Simulation summary

Q: What does transition-state theory on ωB97M(2)//PBE0-D3(BJ) with Lindemann falloff give for the gas-phase reaction Ta((CH3)3CN)(N(CH3)2)3 → Ta((CH3)3CN)(CH3NCH2)(N(CH3)2) + HN(CH3)2 (remark: the same calculation in ωB97M-V missed its lab check on main-group rates; the saddle lies below the separated products)?
A: The log10 of an upper bound on the rate constant in s⁻¹ (300 °C, in 100 Pa of N2) is -4.8.

Task: estimate the a collision-limit estimate on ωB97M-V//PBE0-D3(BJ) with Lindemann falloff result for the gas-phase reaction Al(MeCp) → Al + MeCp (remark: not checked against measurements).
Answer: log10 of an upper bound on the rate constant in s⁻¹ (300 °C, in 100 Pa of N2) -18.2

Q: What does a collision-limit estimate on PBE0-D3(BJ) with Lindemann falloff give for the gas-phase reaction Mo(C6H6)(CO)3 → Mo(CO)3 + C6H6 (remark: not checked against measurements)?
A: The log10 of an upper bound on the rate constant in s⁻¹ (300 °C, in 100 Pa of N2) is -4.1.

Q: What does a collision-limit estimate on PBE0-D3(BJ) with Lindemann falloff give for the gas-phase reaction AlI3 → AlI2 + I (remark: not checked against measurements)?
A: The log10 of an upper bound on the rate constant in s⁻¹ (300 °C, in 100 Pa of N2) is -15.2.

Q: What does a collision-limit estimate on ωB97M(2)//PBE0-D3(BJ) with Lindemann falloff give for the gas-phase reaction Al(C2H5)2I → Al(C2H5)I + C2H5 (remark: not checked against measurements)?
A: The log10 of an upper bound on the rate constant in s⁻¹ (300 °C, in 100 Pa of N2) is -8.7.

Q: What does a collision-limit estimate on r²SCAN-D4//PBE0-D3(BJ) with Lindemann falloff give for the gas-phase reaction NCCHO → HCO + CN (remark: not checked against measurements)?
A: The log10 of an upper bound on the rate constant in s⁻¹ (300 °C, in 100 Pa of N2) is -24.1.

Task: estimate the a collision-limit estimate on r²SCAN-D4//PBE0-D3(BJ) with Lindemann falloff result for the gas-phase reaction SiClI3 → SiClI2 + I (remark: not checked against measurements).
Answer: log10 of an upper bound on the rate constant in s⁻¹ (300 °C, in 100 Pa of N2) -8.4

Q: What does a collision-limit estimate on ωB97M-V//PBE0-D3(BJ) with Lindemann falloff give for the gas-phase reaction POF3 → PF2O + F (remark: not checked against measurements)?
A: The log10 of an upper bound on the rate constant in s⁻¹ (300 °C, in 100 Pa of N2) is -36.8.

Task: estimate the a collision-limit estimate on ωB97M-V//PBE0-D3(BJ) with Lindemann falloff result for the gas-phase reaction MoCp(CO)2(NO) → MoCp(CO)(NO) + CO (remark: not checked against measurements; a ground state's spin is unsure).
Answer: log10 of an upper bound on the rate constant in s⁻¹ (300 °C, in 100 Pa of N2) 0.0

Q: What does a collision-limit estimate on ωB97M-V//PBE0-D3(BJ) with Lindemann falloff give for the gas-phase reaction Rh(C2H4)2Cp → Rh(C2H4)2 + Cp (remark: not checked against measurements; unsure, as CCSD(T) disagrees)?
A: The log10 of an upper bound on the rate constant in s⁻¹ (300 °C, in 100 Pa of N2) is -9.9.

Task: estimate the a collision-limit estimate on ωB97M-V//PBE0-D3(BJ) with Lindemann falloff result for the gas-phase reaction CH3C(O)CHO → OCHCO + CH3 (remark: not checked against measurements).
Answer: log10 of an upper bound on the rate constant in s⁻¹ (300 °C, in 100 Pa of N2) -12.7

Task: estimate the a collision-limit estimate on ωB97M-V//PBE0-D3(BJ) with Lindemann falloff result for the gas-phase reaction Al(N(CH3)2)I2 → AlI2 + N(CH3)2 (remark: not checked against measurements).
Answer: log10 of an upper bound on the rate constant in s⁻¹ (300 °C, in 100 Pa of N2) -14.6

Q: What does a collision-limit estimate on ωB97M-V//PBE0-D3(BJ) with Lindemann falloff give for the gas-phase reaction Rh(EtCp)(chd) → Rh(cyclo[CH2CHCHCHCHCH])(EtCp) + H (chd: 1,3-cyclohexadiene) (remark: not checked against measurements)?
A: The log10 of an upper bound on the rate constant in s⁻¹ (300 °C, in 100 Pa of N2) is -13.6.

Task: estimate the transition-state theory on PBE0-D3(BJ) with Lindemann falloff result for the gas-phase reaction AlH2(Me-amd) → AlH2(CH3) + CH3NCNCH3 (Me-amd: N,N'-dimethylacetamidinate) (remark: the same calculation in ωB97M-V missed its lab check on main-group rates; the saddle lies below the separated products; a bond opens before this saddle, over an unknown barrier).
Answer: log10 of an upper bound on the rate constant in s⁻¹ (300 °C, in 100 Pa of N2) -9.3

Q: What does a collision-limit estimate on ωB97M(2)//PBE0-D3(BJ) with Lindemann falloff give for the gas-phase reaction CF3CHCHC(CF3)O → CF2CHCHC(CF3)O + F (remark: not checked against measurements)?
A: The log10 of an upper bound on the rate constant in s⁻¹ (300 °C, in 100 Pa of N2) is -22.5.

Q: What does transition-state theory on r²SCAN-D4//PBE0-D3(BJ) with Lindemann falloff give for the gas-phase reaction Al(iPr-amd)Cl2 → AlHCl2 + CH3CH(CH3)NC(CH3)NC(CH3)CH3 (iPr-amd: N,N'-diisopropylacetamidinate) (remark: the same calculation in ωB97M-V missed its lab check on main-group rates; the saddle lies below the separated products; a bond opens before this saddle, over an unknown barrier)?
A: The log10 of an upper bound on the rate constant in s⁻¹ (300 °C, in 100 Pa of N2) is -8.3.